compound; space group; case; functional; remark; result
InGaZnO4 (IGZO); P2/m; vanadium substituting for Ga, cation-ordered structure, lowest-energy configuration for each charge state; DD-r2SCAN; not checked against measurements; relaxation volume in charge state 0 2.1 Å³
rupture of the Si–N bond of Si(NH2)3-N(SiH3)2 (a molecular model of silicon nitride) by the HF2⁻ anion together with the NH4⁺ cation in water; -; 3 additional explicit water molecules, 1 M preassociated etchant, associative pathway; ωB97M-V/SMD//B3LYP-D4; "this method missed its lab check; probably overstates the barrier, as another protonated group would leave first; a lower path may exist; ωB97M-V's Si-N barriers are far below those from measured etch rates"; "activation free energy at 25 °C (largest rise from the reactants or any earlier minimum, on or off the pathway) 103.1 kJ/mol; log10 of the per-bond transition state theory rate in s⁻¹ at 25 °C with 1 M preformed etchant complex -5.3"
Mo(C6H6)2* → Mo(C6H6)* + C6H6* on Mo(110); -; -; rev-vdW-DF2; this method puts whole depositions too far uphill; reaction energy relative to isolated adsorbed species, without coadsorbate interactions -3.40 eV
pseudomorphic Nb overlayer on Au(100); -; -; RPBE; "the same calculation in r2SCAN+rVV10 missed its lab check on wetting; a layer relaxed to another structure in this method"; "energy cost per atom of growing monolayer 2 from strain-free bulk metal -0.28 eV; energy cost per atom of growing monolayer 3 from strain-free bulk metal 0.28 eV"
Si (silicon); -; C at a substitutional site next to a Cl interstitial defect, charge -1, atom: Si with 1 C at 1.89 Å and 3 Si at 2.30 to 2.44 Å, 1.9 Å from the defect; HSE06 ΔSCF on r2SCAN geometries; "such values missed their lab check; one k-point can split like atoms by about 0.3 eV; the frozen core may make Si's shifts 10 to 20% too large"; change in silicon 2p binding energy from its perfect-crystal value -0.11 eV
a single Ir adatom on α-cristobalite SiO2(101) with 4.9 single silanols per nm²; -; unreacted with the surface; r2SCAN+rVV10; "this method missed its lab check; may include a change of the surface itself; rests on an intact structure that is metastable against reacting with the surface"; energy required to remove the adatom from the surface to vacuum as a free atom 1.31 eV
C2H6 adsorbed on bare Ir(111); -; coverage 0.98 per nm², intact; r2SCAN+rVV10; -; "net Bader charge of the adsorbate 0.01 e; adsorption-induced work function change -0.38 eV"
Sr-substituted anatase TiO2 with 2 Sr on the Ti sublattice and 2 vacancies on the O sublattice per 8 f.u.; -; most stable ordering identified (P-1), optimized at zero stress, undistorted anatase axes labeled so that a ≤ b, single-domain state at 0 K and fixed strain; DFT-LDA; "the same calculation in r2SCAN+rVV10 missed its lab check; the anatase cell is probably only metastable; the anatase cell is partly reconstructed"; "smallest principal component of the static permittivity tensor 11.1; second-largest eigenvalue of the total (electronic + ionic) dielectric tensor 13.9; largest principal component of the total (electronic + ionic) static dielectric tensor 16.4"
C2H2* → 2 CH* on Hf/N-terminated HfN(100); -; -; RPBE//rev-vdW-DF2; "not checked against measurements; the program warned about an electronic state"; reaction energy relative to isolated adsorbed species, without coadsorbate interactions 1.97 eV
wurtzite-structure GaN containing 2.08 at.% lithium and 4.17 at.% titanium relative to total cations; -; 0 GPa, Ga45Ti2LiN48 quasirandom supercell, single configuration, one polar domain; r2SCAN+rVV10; not checked against measurements; "elastic stiffness C11 347 GPa; elastic stiffness C12 135 GPa; elastic stiffness C13 101 GPa; elastic stiffness C33 375 GPa; elastic stiffness C44 92 GPa"
gaseous 1,1-dimethylhydrazine (Me2NNH2); -; N atom (bonded to 2 H and N), single molecule in vacuum; r2SCAN on r2SCAN+rVV10 geometries; -; "ground-state QTAIM charge of N -0.80 e; atoms-in-molecules (AIM) charge on N with the core vacancy present and its charge counted -0.88 e"
polar orthorhombic ZrO2 (space group 29) with a cation-site Ti fraction of 6.25%; -; uniform switching with polar-spacer interchange, (111) film, ε_biax = +2%, one quasirandom Zr30Ti2O64 cell; r2SCAN meta-GGA; "the same calculation in r2SCAN+rVV10 missed its lab check; real films switch at far lower fields"; "E_c,int from the path's maximum slope, forward direction 5.5 MV/cm; E_c (intrinsic, max. path slope, backward) 5.4 MV/cm"
the gas-phase protolysis TaBr5 + HCl → TaBr4Cl + HBr; -; -; transition-state theory with Eckart tunneling on ωB97M-V//ωB97X-D3(BJ); this method missed its lab check on rates; "log₁₀ of the rate coefficient in cm³ molecule⁻¹ s⁻¹ at 100 °C in the high-pressure limit -16.1; log₁₀ of the rate coefficient in cm³ molecule⁻¹ s⁻¹ at 200 °C in the high-pressure limit -15.5; log₁₀ of the rate coefficient in cm³ molecule⁻¹ s⁻¹ at 300 °C in the high-pressure limit -15.0; log₁₀ of the rate coefficient in cm³ molecule⁻¹ s⁻¹ at 400 °C in the high-pressure limit -14.7"
AlMe2Cl adsorbed on hydroxylated wurtzite ZnO(0001), with 5.6 bridging OH per nm²; -; coverage 0.92 per nm², reacted: split into AlC2H6 (on O) and Cl (on Zn), 1 Al-Cl bond opened; rev-vdW-DF2//r2SCAN+rVV10; "not checked against measurements; the slab has an unscreened polarization field; counts from the monomer, though the vapour can be largely dimers; other products may be lower"; reaction energy for chemisorption from the gas, with reaction at the surface (negative = exothermic) -3.54 eV
gas-phase reaction MoOF4 → MoF4 + O; -; -; a collision-limit estimate on ωB97M(2)//PBE0-D3(BJ) with Lindemann falloff; not checked against measurements; common logarithm of an upper bound to k in s⁻¹ at 300 °C, N2 bath gas at 100 Pa -35.6
H interstitial in an amorphous In-Ga mixed oxide (In:Ga = 1:1 by moles of metal); -; 180-atom supercell, sample 7, E_F at the CBM, referenced to ½H2; HISS; "a learned potential made the glass; the activation energy is too high, to judge by measurements"; E_f + E_m (lowest formation energy, long-range migration barrier), q = +1 0.80 eV